Calculated properties

[HSE06] Zr12Ni4Si11Ge in P1: electronic density of states near the Fermi level (within about 0.4 eV) = 0.356 states/eV per atom
[r2SCAN] C2 S2 Ti3 Zr1 in #156, neutral vacant Zr site, 32-atom supercell: average outward displacement of the defect's nearest neighbors = 0.073 Å, max. displacement of host atoms = 0.084 Å
[PBEsol] Ag1 Ca5 in #12, neutral Ag interstitial, 36-atom supercell, Ag-rich conditions: E_form = -0.32 eV
[vdW-DF-C09] Ge5 Pb1 Se5 Sn1 Te2 in #44 (remark: doubtful: it includes the strain energy of another functional's geometry): mixing energy relative to Sn₂Ge₅Se₅Te₂ and Pb₂Ge₅Se₅Te₂ in the Imm2 structure = 1.766 meV per atom